| compound | space group | system | method | remark | result | experimental value |
|---|---|---|---|---|---|---|
| Al2 Au3 Ga1 | #11 | - | r²SCAN | - | density 11.48 g/cm³; E_compound − E_competing phases 7 meV atom⁻¹; cohesive energy per atom 3.72 eV per atom; density of states at the Fermi level 0.23 per eV per atom | - |
| Cu1 Gd1 Sb2(100) surface | #129 | - | r²SCAN | - | E_vac − E_F 4.3 eV | - |
| Co1 Nb2 | #140 | - | r²SCAN | - | average formation energy E_f for a vacancy set 2.56 eV | - |
| fresnoite (Ba₂TiSi₂O₈) | - | - | r²SCAN | - | electronic contribution to the dielectric constant 3.16; lowest optical phonon frequency at Γ 44 cm-1; wavenumber of the highest vibrational mode at the Brillouin zone center with TO–LO splitting 1093 cm-1 | - |
| B2 magnesium oxide | - | - | HSE06 | - | calculated energy gap 4.3 eV | MgO (rock salt, Fm-3m): band gap 7.7 eV |
| H1 N24 O8 Sc32 | #42 | spin-unpolarized | r²SCAN | - | enthalpy of formation -2.4 eV per atom | - |
| Mg2 S2 Se1 Zn1 | #36 | - | HSE06 | - | enthalpy of formation -1.3 eV per atom | - |
| UC₅O₆N₂H₂ | #15 | - | r2SCAN+rVV10 | - | G 20 GPa; Young modulus 49 GPa | - |
| ordered Ba₀.₉₃₇₅Sr₀.₀₆₂₅Zr₀.₇₅Ti₀.₂₅O₃ | #8 | - | r2SCANh | - | calculated E_g^SOC 4.07 eV; density 6.13 g/cm³; E_compound − E_competing phases 15 meV atom⁻¹ | - |
| Ba4 Mg1 N6 Si2 | #70 | - | HSE06 with spin-orbit coupling where it matters, over all directions | - | m_e* 0.84 m0 | - |
| O13 Pb4 Te1 Ti3 | #160 | neutral O vacancy, in the oxygen-rich limit | r2SCANh | - | formation energy E_f 2.7 eV | - |
| Ca2 Gd1 O3 | #164 | interstitial O | r²SCAN | - | interstitial oxygen binding energy 3.89 eV; volume change on inserting one O atom 18.3 Å³; net cell magnetic moment change ΔM for one added O atom 0.32 μ_B | - |
| Ca5 Ce1 Pd6 | #65 | - | r²SCAN | - | density 6.18 g/cm³; E_compound − E_competing phases 9 meV atom⁻¹; cohesive energy per atom 3.93 eV per atom; density of states at the Fermi level 0.48 per eV per atom | - |
| MoMn2P12 | C2/c | - | r2SCAN+rVV10 | - | calculated energy gap 0.2 eV | - |
| Na4BaTi2Si10B2O30 | P-1 | - | DD-RSH-CAM with spin-orbit coupling | - | calculated DD-RSH-CAM direct–fundamental gap difference E_g,dir − E_g 0.00 eV | - |
| Cd1 Ni1 Sc4 | #216 | - | r²SCAN | - | average volume per atom 21 A^3/atom | - |
| Ag2 Ge1 Mg1 S4 | #82 | - | r2SCAN+rVV10 | - | compression modulus 64 GPa | - |
| Be15 O16 V1(121) surface | #1 | - | r²SCAN | - | γ_surf 1.2 J/m2 | - |
| S4 Si1 Sr2 | #4 | - | r2SCAN+rVV10 | - | average volume per atom 24 A^3/atom | - |
| B1 Cu1 Hg2 S4 | #82 | - | DD-r2SCANH with spin-orbit coupling | - | E_g^dir − E_g (DD-r2SCANH) 0.00 eV | - |
| Ag7 Mg1 Zn4(010) surface | #65 | - | r²SCAN | - | E_vac − E_F 4.5 eV | - |
| In2 Sb2 Te5 | #164 | - | rev-vdW-DF2 | - | density 6.46 g/cm³; E_compound − E_competing phases 41 meV atom⁻¹; density of states at the Fermi level 0.55 per eV per atom | - |
| Pt1 S1 Sn1 | #198 | - | HSE06 | - | calculated direct band gap 1.48 eV; calculated E_g^SOC 1.13 eV | - |
| Li4CrTiO6 | C2 | - | r2SCAN+U | the magnetic order is undecided | site magnetic moment (max.) 1.67 μ_B; μ_0M_s 0.23 T; energy of the lowest non-ferromagnetic order relative to the ferromagnetic state 0.0 meV per magnetic atom | - |
| Ca1 Mn2 O4 | #57 | - | HSE06, on the structure from r2SCAN, of the electrons alone, at long wavelengths | - | optical anisotropy Δn 0.114; optical index n 2.186 | refractive index 2.1 (marokite, single crystal, at 589 nm, least principal value, approximate value) |
| Ca2 N1 O3 P1 | #62 | - | r2SCAN+rVV10 | - | average volume per atom 12 A^3/atom | - |
| Cs2InCl5 | Pnma | - | r2SCAN+rVV10 | - | enthalpy of formation -2.0 eV per atom | - |
| SrCa7V8O16 | C2 | (100) surface | r²SCAN | - | ionization energy 2.5 eV | - |
| ordered Ga₀.₅Al₀.₅N | #33 | - | a search for surface states (r2SCAN) | - | calculated energy range of the band gap covered by surface states 0.90 eV; calculated band gap narrowing due to occupied surface states 0.34 eV; calculated energy depth to which empty surface states extend into the bandgap 0.56 eV | - |
| Be1 N2 Zr4(131) surface | #63 | - | r²SCAN | - | γ_surf 2.1 J/m2 | - |
| Al2 Au3 | #62 | - | r²SCAN | - | enthalpy of formation -0.3 eV per atom | - |
| La4 Si2 Sn5 | #10 | - | r²SCAN | - | enthalpy of formation -0.7 eV per atom | - |